| compound | space group | functional | result |
|---|---|---|---|
| orthorhombic vanadium aluminum boride (V3AlB2) | Pmmn | DFT-r2SCAN | site magnetic moment (max.) 0.77 μB; Js 0.00 T; abs(P(EF)) 0.0 %; energy change from FM to the most stable non-FM ordering 0.0 meV per magnetic atom |
| ErAlSi | Cmcm | DFT-r2SCAN | formation enthalpy -0.67 eV/atom |